DFT results

We ran B2GP-PLYP-D3(BJ)//ωB97X-D3(BJ) on the gas-phase dissociation Si2Me6 → SiMe2(SiMe3) + CH3 (remark: not checked against measurements) and found that its bond dissociation energy at 0 K is 3.65 eV.

We ran r²SCAN+rVV10 on ZrCp(NMe2)3 adsorbed on bare Mo(110) (molecular adsorbate, areal density 0.89 nm⁻²) and found that its shortest bond from adsorbate N to surface Mo is 2.26 Å, its largest change in Zr-N bond length on adsorption is 0.179 Å, its largest change in Zr-C bond length on adsorption is 0.100 Å and its largest change in C-H bond length on adsorption is 0.029 Å.